Computed values

An O atom (of a hydroxyl; neighbours In at 2.20 Å (which has 5 O), In at 2.21 Å (6 O), Zn at 2.38 Å (5 O); H at 0.965 Å; 0.97 Å from the defect) at interstitial H (charge -1; as a hydroxyl; nearest metals Zn at 2.6 Å, Zn at 2.6 Å, In at 2.6 Å, In at 2.6 Å and Ga at 2.7 Å) in amorphous In-Ga-Zn oxide (In:Ga:Zn = 5:1:3) was studied in r2SCAN meta-GGA (remark: not checked against measurements; a learned potential made the glass; metals trap two of the electrons, and in HSE06 such forms are almost never as stable as charge +1; includes a lasting rearrangement of the glass; without the cell's charged background, about 0.2 eV higher per unit of positive charge; with the core hole its sign may differ), where its O 1s BE shift (initial state only) vs. mean O BE of the defect-free film equals 0.56 eV and its initial-state O 1s core-level binding energy shift relative to the same atom in the defect-free structure equals 0.67 eV.

One He atom in a-SnO2 (at one cell's bottleneck, in a ring of 5 Sn and 5 O atoms, centred 1.44 Å from the nearest atom of the undisturbed glass, closest contact He to O 1.98 Å) was studied in PBE0-D3(BJ) on r2SCAN+rVV10 geometries (remark: not checked against measurements; a learned potential made the glass), where its gas permeation barrier, taken as the maximum insertion energy along the easiest path through the glass with respect to the free gas equals 1.72 eV and its activation energy for diffusion, from the most stable site to the top of the easiest path through the glass equals 1.74 eV.

Within r2SCAN meta-GGA, a Ga atom (bonded to 5 O; 2.82 Å from the defect) at interstitial H (charge -1; as a hydroxyl; nearest metals Zn at 2.5 Å, Ga at 2.5 Å, Ga at 2.5 Å, Ga at 2.6 Å and Ga at 2.8 Å) in amorphous Ga-Zn mixed oxide with a molar Ga-to-Zn ratio of 5:1 (remark: such values missed their lab check; a learned potential made the glass; metals trap two of the electrons; includes a lasting rearrangement of the glass) is found to have a quadrupole interaction constant C_Q of the ⁷¹Ga nucleus of -16.2 MHz and an EFG asymmetry parameter η of 0.77.

He trapped at a vacancy of Al in TiAl (P4/mmm) was studied in r2SCAN+rVV10 on rescaled r2SCAN geometries (remark: not checked against measurements; run without spin, though r2SCAN would give the crystal moments), where its common logarithm of the vacancy content per matrix atom that puts half of the He in He–vacancy complexes at 100 °C equals -31.0, its common logarithm of the vacancy content per matrix atom that puts half of the He in He–vacancy complexes at 400 °C equals -17.7 and its common logarithm of the vacancy content per matrix atom that puts half of the He in He–vacancy complexes at 800 °C equals -11.6.

A C atom (in C6H14N; bonded to 3 H and C; one of 4 alike) of the adsorbed product of the step Ge-H* + SiH3(NiPr2) → Ge-NiPr2* + SiH4 on Ge(100)-(2×1) with two H atoms per dimer, one at each end (adsorbed at a surface density of 0.78 × 10¹⁴ per cm²) was studied in HSE06 ΔSCF on r2SCAN+rVV10 geometries (remark: not checked against measurements; the product may have lower forms), where its ΔBE(C 1s) vs. C bonded to 3 H and C in SiH3(NiPr2)(g) equals -1.27 eV.

Within r2SCAN ΔSCF on HSE06 geometries, a Si atom (bonded to 1 S at 2.15 Å and 3 Si at 2.30 to 2.36 Å; bonded to the added S; 0.9 Å into the Si from the interface) at a Si dangling bond (backed by three Si, a centre of the Pb family) with added SH (charge 0; 0.3 Å into the amorphous SiO2 from the interface) in a stack of model structure 3 for the SiO2-on-Si(001) system (remark: atoms' shifts narrowly missed their lab check; one small model of the interface; the frozen core made Si's shifts 12% too large in test molecules) is found to have a XPS binding-energy shift of Si 2p from the same atom's defect-free value of 0.32 eV.

Within r2SCAN meta-GGA, ZnTe (F-43m) with Cl replacing 1.56% of the Te atoms (2.8×10²⁰ cm⁻³) (ordered neutral dopants, r2SCAN+rVV10 lattice parameters of the pristine host, spin-orbit coupling neglected) (remark: the same calculation in HSE06 missed its lab check; the sampled k-points may miss some valleys) is found to have a blue shift of the absorption edge of the undoped host at the same electron concentration in jellium of 0.530 eV, a m*e,opt of the undoped host at matched carrier density with jellium compensation of 0.231 m_0 and an unscreened Drude plasma energy with the dopants replaced by jellium at the same free-electron density of 1.29 eV.

a shorted capacitor of polar (Pca21) Hf0.5Zr0.5O2 (001) between W(110) electrodes (8 cation planes thick, ordered alloy, bcc W strained to fit the film, abrupt single-domain model, polarization counted from cubic fluorite, with V in place of all the outermost cations and 1/2 O added for each outermost cation at its top interface, polarized toward the top interface, at the interface that the polarization points away from) was studied in r2SCAN+rVV10 (remark: not checked against measurements), where its interfacial separation (outermost film cations to first electrode plane) equals 2.81 Å, its corrugation of the electrode plane nearest the film equals 0.23 Å, its net charge of the nearer electrode half by Bader partitioning, normalised to interface area equals 3.37 e/nm², its Bader atomic charge averaged over the film's outermost O atoms equals -1.25 e and its largest outward offset of the film's O from its terminal cation layer equals 1.50 Å.

solid FeMn2(CO)14 (molecular crystal, space group C2/m, 2 formula units per primitive cell) was studied in r2SCAN+rVV10//rev-vdW-DF2 (remark: the same calculation in rev-vdW-DF2 missed its lab check on differences between like compounds), where its magnitude of the static lattice energy (vibrations neglected) equals 122.7 kJ mol⁻¹ and its Δ_subH at 298 K equals 118.0 kJ mol⁻¹.

One impact of a neutral 50 eV Ar atom on β-Si3N4(0001) with 6.0 nm⁻² surface Si–H species and 6.0 nm⁻² NH (normal incidence, impact parameters 0.10 Å to H (0.6 Å above the surface) and 0.53 Å to N (0.2 Å below), slab at 0 K, depth measured from the topmost host atom, positive inward) was studied in r2SCAN molecular dynamics (remark: one trajectory, not a mean), where its instantaneous penetration depth of the projectile at 0.8 fs equals -3.58 Å, its instantaneous penetration depth of the projectile at 5 fs equals -2.93 Å, its instantaneous penetration depth of the projectile at 9.2 fs equals -2.28 Å, its instantaneous penetration depth of the projectile at 13.4 fs equals -1.65 Å, its instantaneous penetration depth of the projectile at 16.6 fs equals -1.22 Å and its instantaneous penetration depth of the projectile at 18.1 fs equals -1.04 Å.

Within LAK on r2SCAN geometries, an O atom (bonded to 2 In and 1 Ga; 3.43 Å from the defect) at interstitial H (charge -1; as H on metal; nearest metals In at 1.8 Å, In at 2.0 Å, Ga at 3.2 Å, Zn at 3.3 Å and Ga at 3.5 Å) in amorphous indium gallium zinc oxide with an atomic ratio of In:Ga:Zn = 3:1:1 (remark: such values missed their lab check; a learned potential made the glass; usually not the lowest form at this charge) is found to have a ¹⁷O QCC (C_Q) of 3.36 MHz.

Within HSE06 hybrid DFT, the Ga_Si defect near the interface of SiO2 with the polar faces of Al0.25Ga0.75N (within amorphous SiO2, 6.0 Å from interface 1 (Al0.25Ga0.75N (0001), metal face, against SiO2), 4 O neighbours at the site) (remark: one site in one model; includes a wider rearrangement of the stack; involves a charge at which the stack's own anions bond to each other; this method missed its lab check) is found to have an effective correlation energy U_eff at charge state 0 of 0.39 eV.